Simulation summary

MnP-type platinum silicide, indium at the silicon position, 12.5% In-doped / PBEsol / unit cell dimension a: 5.670 Å / lattice parameter b: 3.599 Å / lattice constant c: 6.028 Å / avg. dopant–NN distance (8 neighbors): 2.743 Å / volumetric strain based on volume per atom: 3.266 %
rhombohedral zinc zirconate [R3c, #161] / PBEsol (remark: without LO-TO splitting) / highest-frequency Γ mode without LO–TO splitting: 728 1/cm